Calculated properties

1. VGe2 in Fddd: PBEsol+DMFT maximum PM-phase persistent d-shell moment 0.339 Bohr magnetons, largest instantaneous d-electron local moment 1.919 Bohr magnetons, QP mass enhancement 1.312
2. YFeC2 in Cc: PBEsol+DMFT maximum PM-phase persistent d-shell moment 0.516 Bohr magnetons, largest instantaneous d-electron local moment 1.803 Bohr magnetons, QP mass enhancement 1.628
3. rhombohedral In2CoFe4 in R-3m, #166: PBEsol+DMFT maximum PM-phase persistent d-shell moment 2.161 Bohr magnetons, largest instantaneous d-electron local moment 2.518 Bohr magnetons
4. tetragonal Al6CoLa in P4/mmm, #123: PBEsol+DMFT maximum PM-phase persistent d-shell moment 0.124 Bohr magnetons, largest instantaneous d-electron local moment 1.308 Bohr magnetons, QP mass enhancement 1.119
5. tetragonal Ni9SbSn2 in P4/mmm, #123: PBEsol+DMFT maximum PM-phase persistent d-shell moment 0.068 Bohr magnetons, largest instantaneous d-electron local moment 0.985 Bohr magnetons, QP mass enhancement 1.449
6. Fe5Ru4Si3 in Imm2: PBEsol+DMFT maximum PM-phase persistent d-shell moment 2.593 Bohr magnetons, largest instantaneous d-electron local moment 2.804 Bohr magnetons
7. tetragonal GaMnGe in P4/nmm, #129: PBEsol+DMFT maximum PM-phase persistent d-shell moment 1.841 Bohr magnetons, largest instantaneous d-electron local moment 2.534 Bohr magnetons
8. rhombohedral NbV2CrN4 in R3m, #160: PBEsol+DMFT maximum PM-phase persistent d-shell moment 2.504 Bohr magnetons, largest instantaneous d-electron local moment 2.819 Bohr magnetons
9. tetragonal CoFeMn2C4 in I-4, #82, ε = -3.6% along [001], all other strain components zero: PBEsol+DMFT maximum PM-phase persistent d-shell moment 0.607 Bohr magnetons, largest instantaneous d-electron local moment 1.916 Bohr magnetons, QP mass enhancement 1.747
10. orthorhombic MoV2S8 in Cmm2, #35: PBEsol+DMFT maximum PM-phase persistent d-shell moment 0.106 Bohr magnetons, largest instantaneous d-electron local moment 1.738 Bohr magnetons, QP mass enhancement 1.091
11. tetragonal NiGeTe2 in P4/nmm, #129: PBEsol+DMFT maximum PM-phase persistent d-shell moment 0.016 Bohr magnetons, largest instantaneous d-electron local moment 0.637 Bohr magnetons, QP mass enhancement 1.009
12. cubic NbO in Pm-3m, #221, +6.75% [001]/[110] shear strain: PBEsol+DMFT maximum PM-phase persistent d-shell moment 0.119 Bohr magnetons, largest instantaneous d-electron local moment 1.588 Bohr magnetons, QP mass enhancement 1.131